Calculated properties

formula  space group  functional  remark  lowest bright exciton energy [eV]  threshold energy for strong absorption (10 per micrometer) [eV]  reflectance at 589 nm [%]  real refractive index (589 nm)
SiC2N4  Pn-3m  G0W0+BSE  doubtful: the result may have an error that comes from the set-up or the analysis  5.341  5.210  6.062  1.653